{"compound": "ordered Cd0.4Zn0.6O", "space_group": "R3m, no. 160", "system": "+1.5% biaxial strain in the (10-10) plane", "method": "CHGNet 0.3.0+D3(BJ) (machine-learned potential)", "energy relative to the unstrained cell [meV/atom]": 2.486, "mean in-plane stress, positive in tension [GPa]": 1.972}
{"compound": "BaGaSnH", "space_group": "P3m1", "system": "on the lattice of SrGaSnH", "method": "DFT-PBE", "remark": "without LO-TO splitting", "highest zone-center phonon [cm⁻¹]": 1167}
{"compound": "Si2SeCTe5", "space_group": "P3m1, no. 156", "method": "rev-vdW-DF2", "density [g/cm³]": 5.900, "mean distance to the nearest neighbour [Å]": 2.727, "lattice constant a [Å]": 3.943, "lattice constant c [Å]": 16.41}
{"compound": "LaRu3SiSb", "space_group": "P-6m2, no. 187", "system": "-0.8% uniaxial strain along [1-100]", "method": "DFT-PBE", "density of states within about 0.2 eV of the Fermi level [states/eV per atom]": 0.874}
{"compound": "La2Ti2O5Se", "space_group": "P4/mmm", "method": "SevenNet-l3i5 (machine-learned potential)", "volume [Å³ per atom]": 14.7}
{"compound": "PbZrO2Se", "space_group": "P4/mmm, no. 123", "method": "DFT-PBEsol", "volume [Å³ per atom]": 18.5}
{"compound": "Li2FeO3", "space_group": "Cmc21, no. 36", "system": "+2% biaxial strain in the (100) plane", "method": "DFT-PBEsol", "electron effective mass [electron masses]": 3.90}
{"compound": "Ag2Ga2Se3Te", "space_group": "P3m1", "method": "PBE+D3(BJ)", "density [g/cm³]": 6.430, "mean distance to the nearest neighbour [Å]": 2.618, "lattice constant a [Å]": 3.765, "lattice constant c [Å]": 15.14, "mean distance from the Ag site to its 4 nearest neighbours [Å]": 2.676}